First-principles data

When iridium on the copper site (next to 8 Cu and 4 Ni) in CoCu2Ni (P4mm) (1-in-18 doping, with -3.6% equibiaxial strain parallel to (001)) is calculated with PET-OMat-S (machine-learned potential), the substitution energy is 0.75 eV.